First-principles data

At the DFT-r2SCAN level, CaRh$_4$P$_3$ in P4/mmm, No. 123 shows a density of states within about 0.4 eV of the Fermi level of 0.358 states/eV per atom.
At the DFT-r2SCAN level, the (001) facet of MnSe$_2$O$_5$ in C2/c, No. 15 (d$_{slab}$ = 5.1 Å) shows an ionization potential of 5.00 eV.
At the DFT-PBEsol level, the (010) facet of Pt$_3$Ni$_2$Al in Cmmm, No. 65 (d$_{slab}$ = 5.8 Å) shows a surface energy of 2.26 J/m2.
At the r2SCAN-L level, a neutral Mg interstitial in MgZr$_3$ in Pmmn, No. 59 (supercell size: 32 atoms) shows a density of states within about 0.4 eV of the Fermi level of 1.041 states/eV per atom.